DFT results

Formula  Space group  System  Functional  Remark  Result
gaseous LaH  -  name: lanthanum monohydride  ωB97M-V//ωB97X-D3(BJ)  -  lanthanum 5d content of the orbital containing the added electron in the relaxed negative ion 83 %; lanthanum 6s content of the orbital containing the added electron in the relaxed negative ion 9 %; proportion of the added electron's orbital lying outside the occupied shells of the free atoms at the optimized anion geometry 8 %; RMS radius of the excess-electron orbital in the relaxed anion 2.0 angstrom
reaction TaCp(CO)* → Ta(Cp)* + CO* on N-terminated ε-TaN(10-11)  -  -  RPBE//rev-vdW-DF2  an earlier saddle may be higher  barrier height from the adsorbed reactant to the transition state 1.26 eV
Ru(Me-amd)2(CO) adsorbed on Ru(10-15)  -  Me-amd: N,N'-dimethylacetamidinate  optB88-vdW//rev-vdW-DF2  the same calculation in rev-vdW-DF2 missed its lab check; some starts fell apart, so it may be short-lived  formation energy E_f with respect to solid ruthenium and gaseous CH4, NH3, H2O and H2 5.46 eV
HF-treated Si(111) (starting termination of one H per top Si, uptake of 2.6 HF per nm²)  -  recoil ejection of H from the surface, kick along the outward normal to the H atom, which has 1 H-Si bond to the surface and lies 1.44 Å below the highest atom, 1.15 nm² cell at 0 K  RPBE on r2SCAN geometries  the same calculation in r2SCAN missed its lab check on differences between elements' cohesive energies  unrelaxed removal energy of neutral H (all atoms fixed) 3.48 eV
the reaction AlH3* → AlH2* + H* on Al/Co-terminated CoAl(110)  -  -  rev-vdW-DF2  -  Al–H distance in the transition state, breaking bond 2.23 angstrom; abs(ν_imag) at the TS, rigid slab 334 cm-1; net Bader charge on the adsorbate in the activated complex 0.41 e; ZPE correction to Ea,fwd -0.03 eV
interstitially incorporated Mo in amorphous InGaZnO4  -  charge +5, mean over cells  DFT-r2SCAN  a learned potential made the glass; charge or spin leaves the guest in some cells  Bader atomic charge of Mo at the migration starting point 2.79 e; net spin moment at the start of migration 1 μB; shortest interatomic distance to Mo in the initial state of migration 1.73 angstrom; strain energy of the glass in the initial state of migration 12.73 eV
Ge(100)-(2×1), with one Cl on each dimer atom  -  etch step (*Ge)2GeCl2 → the surface without it + GeCl2(g) (GeCl2 leaving; once the site has reacted with 1 Cl2), 1.28 nm² cell  r2SCAN+rVV10  includes the strain of a crowded layer  Ge-Ge distance at the transition state (a bond that the reaction breaks, shorter of two) 2.92 Å; Ge-Ge distance at the transition state (a bond that the reaction breaks, longer of two) 3.94 Å; lower-bound estimate of the imaginary harmonic frequency at the transition state 17 cm-1
full-Heusler LiRhGa2  -  -  LAK  not checked against measurements  ballistic conductance per unit area across the (001) plane 0.916 ×10¹⁵ S/m²; ballistic conductance per unit area across the (110) plane 0.886 ×10¹⁵ S/m²; ballistic conductance per unit area across the (111) plane 0.919 ×10¹⁵ S/m²; average Sharvin conductance per unit area over all plane orientations 0.908 ×10¹⁵ S/m²
aqueous cleavage of the Si-N bond of Si(OH)3-N(SiH3)2 (a cluster model of silicon nitride) by water (helped by NH4⁺)  -  3 further explicit waters, etchant at 1 mol/L, associative path  r2SCAN-D4/SMD//B3LYP-D4  this method missed its lab check  Gibbs energy change ΔG for forming the prereaction complex from the separated reactants at 25 °C 14.4 kJ mol⁻¹; Gibbs free energy of the first transition state (Si-O bond formation and H transfer) relative to the separated reactants at 25 °C 87.3 kJ mol⁻¹; G_rel of the intermediate (adduct, 25 °C, separated reactants as reference) 87.2 kJ mol⁻¹; ΔGPC relative to isolated reactants (T = 25 °C) -7.8 kJ mol⁻¹
indium monoarsenide  -  Fe incorporated on the In sublattice (Fe_{In}), neutral, 5 unpaired electrons, 1e20 defects/cm³, 300 K, relaxation-time approximation  HSE06 (partly with r2SCAN force constants) + T-matrix and Boltzmann transport  the same calculation in r2SCAN missed its lab check; leaves out scattering by the defect's spin or reorientation  frequency below which phonons carry 50% of the heat 1.0 THz; phonon mean free path ℓ at which the normalised accumulated κ is 50% 420 nm
cubic platinum dialuminide  Fm-3m  off-center O on Pt's site  DFT-r2SCAN  -  point-defect relaxation volume from a 192-site supercell calculation -0.8 Å^3; d_min(defect–Al) 1.86 angstrom; off-center displacement of the O defect atom 1.12 angstrom; Q_Bader(O), defect atom -1.82 e
SiH4/OH:4H-SiC(0001), with each top-layer Si bonded to a single OH  -  coverage 1.02 per nm², intact  ωB97M-V//r2SCAN+rVV10  not checked against measurements; an idealized termination  ΔE_ads (negative means binding) -0.23 eV